DFT results

- Si(100)-(2×1), with one Cl on each dimer atom, etch step (*Si)2(*SiCl)SiCl + ClF3(g) → (*Si)2SiClF + *SiCl(ClF2) (ClF3 breaking the Si-Si dimer bond), 1.18 nm² cell: r2SCAN+rVV10 (remark: not checked against measurements) reactant adsorption energy (negative if bound) -0.29 eV, product energy minus the sum of the isolated reactant energies -1.55 eV, reaction energy E_rxn of product formation at the best site located, referenced to infinitely separated reactants -3.81 eV
- (10-10) surface of β-Si3N4 terminated by NH2 (4.5 nm⁻²) and NH (4.5 nm⁻²), etch step (*N)2Si(OH)2 + H2O(g) → (*N)Si(OH)3 + *NH (H2O breaking the Si-N back bond; once the site has reacted with 1 H2O), supercell cross-section 1.32 nm²: r2SCAN+rVV10 (remark: not checked against measurements) reactant adsorption energy (negative if bound) -0.66 eV, product energy minus the sum of the isolated reactant energies -0.28 eV, reaction energy E_rxn of product formation at the best site located, referenced to infinitely separated reactants -0.57 eV
- amorphous SiO2 with 4.1 F per nm², ligand transfer F* + Ga(CH3)3 → CH3* + GaF(CH3)2, which hands CH3 to a top Si atom (originally bonded to 3 O and 1 F), 1.45 nm² cell: r2SCAN+rVV10 (remark: not checked against measurements; one patch of a glass that a learned potential made; the surface is metastable, as it has a lower form) adsorption energy before reaction (negative if bound) -0.62 eV, ΔE (separated reactants → separated products) 0.06 eV, ΔE from separated reactants to adsorbed products, prior to desorption -0.54 eV, E_des(product) 0.61 eV
- fluorinated α-Al2O3(0001), with 15.3 F per nm², ligand transfer F* + AlCl(CH3)2 → CH3* + AlFCl(CH3), which hands CH3 to a top Al atom (originally bonded to 3 O and 3 F; already with 1 CH3 in place of as many F), 1.37 nm² cell: HSE06-D3(BJ)//r2SCAN+rVV10 (remark: not checked against measurements) adsorption energy before reaction (negative if bound) -0.56 eV, reaction energy ΔE = E(separated products) − E(separated reactants), lowest-energy surface structure found 1.18 eV
- H/Ge(100)-(2×1) with H-Ge-Ge-H dimers, etch step (*Ge)2(*GeH)Ge(OH) + HF(g) → (*Ge)(*GeH)GeF(OH) + *GeH (HF breaking the Ge-Ge back bond), supercell cross-section 1.28 nm²: r2SCAN+rVV10 (remark: not checked against measurements) reactant adsorption energy (negative if bound) -0.68 eV, product energy minus the sum of the isolated reactant energies 0.02 eV